## silanol-terminated SiO₂ (α-cristobalite, (101) face) with 4.9 single ≡Si–OH sites per nm², surface O atom (bonded to Si, and to Hf of the adsorbate; 0.3 Å below the adsorbate-free surface's top heavy atom) beside the adsorbed product of the step O-HfCl3* + NH3 → O-HfCl2(NH2)* + HCl (earlier: HfCl4 binds at O-H and loses Cl as HCl), at a coverage of 0.61/nm²
r2SCAN ΔSCF on r2SCAN+rVV10 geometries results
remark: its lab check passed, but had no case like this; the product may have lower forms
O 1s binding energy (referenced to the vacuum level of the adsorbate-free surface, calibrated to one measured line): 537.17 eV
O 1s binding energy shift relative to the substrate peak: -0.80 eV
ΔBE_initial(O 1s) vs. substrate peak: -0.19 eV
final-state relaxation term in BE(O 1s) − BE(substrate O 1s): -0.61 eV